We ran DFT-r2SCAN on chalcopyrite CuGaS2 (I-42d) and found that its isotropic Poisson ratio ν is 0.302, its second-order elastic constant C11 is 118 GPa, its second-order elastic constant C12 is 69.5 GPa, its second-order elastic constant C13 is 70.9 GPa, its second-order elastic constant C33 is 121 GPa and its second-order elastic constant C44 is 54.5 GPa.

We ran DFT-r2SCAN on scheelite HfGeO₄ and found that its isotropic Poisson ratio ν is 0.313, its second-order elastic constant C11 is 447 GPa, its second-order elastic constant C12 is 190 GPa, its second-order elastic constant C13 is 148 GPa, its second-order elastic constant C33 is 352 GPa and its second-order elastic constant C44 is 83.8 GPa.

In the lab, TlCl (Pm-3m) shows a Poisson's ratio of 0.33, a C11 of 40.3 GPa (single crystal) and a C12 of 15.3 GPa (single crystal). When B2 TlCl is calculated with DFT-r2SCAN, the isotropic Poisson ratio ν is 0.325, the second-order elastic constant C11 is 47.4 GPa, the second-order elastic constant C12 is 18.7 GPa, the second-order elastic constant C13 is 18.7 GPa and the second-order elastic constant C33 is 47.4 GPa.

When Nb₂CAs MAX phase (#194) is calculated with DFT-r2SCAN, the isotropic Poisson ratio ν is 0.249, the second-order elastic constant C33 is 373 GPa and the second-order elastic constant C44 is 170 GPa.

Experimentally, BaSnO3 (Pm-3m) has a Poisson's ratio of 0.22 (cubic, ceramic). We ran DFT-r2SCAN on cubic BaSnO₃ and found that its isotropic Poisson ratio ν is 0.232, its second-order elastic constant C12 is 90.7 GPa and its second-order elastic constant C13 is 90.7 GPa.

When mullite-type BiMn₂O₅ is calculated with DFT-r2SCAN, the isotropic Poisson ratio ν is 0.281, the second-order elastic constant C11 is 164 GPa, the second-order elastic constant C12 is 106 GPa, the second-order elastic constant C13 is 86.2 GPa, the second-order elastic constant C33 is 285 GPa and the second-order elastic constant C66 is 71.5 GPa.

When BaZnF₄ (#36) is calculated with DFT-r2SCAN, the isotropic Poisson ratio ν is 0.308, the second-order elastic constant C11 is 140 GPa, the second-order elastic constant C12 is 44.5 GPa, the second-order elastic constant C13 is 68.0 GPa, the second-order elastic constant C33 is 85.6 GPa and the second-order elastic constant C66 is 29.6 GPa.